First-principles data

Ca5CoO6 [C2/m] / HSE06 / calculated least direct gap 4.31 eV
Na2PuO4 (sodium plutonium oxide) [Pbam] / HSE06 / calculated least direct gap 2.54 eV
ZrSe2IBr [P-1] / HSE06 / calculated least direct gap 2.02 eV / calculated band gap with spin-orbit coupling 1.88 eV / calculated least direct gap with spin-orbit coupling 1.96 eV
Sr3ZrSi2O9 [P21/c] / HSE06 / calculated least direct gap 6.29 eV / calculated band gap with spin-orbit coupling 6.22 eV